Computed values

CuCrGeS4 (C2/m), neutral Ge-on-S antisite (next to 1 Cr, 1 Cu and 2 Ge), 28-atom cell, from the pure elements by HSE (remark: doubtful: it includes the strain energy of another functional's geometry) -> defect formation enthalpy ΔHf 2.9 eV
MnPt2Ag (No. 123), neutral Ag-on-Mn antisite defect (Ag_Mn), 32-atom supercell, referenced to the pure elements by GGA-PBEsol -> defect formation enthalpy ΔHf 1.4 eV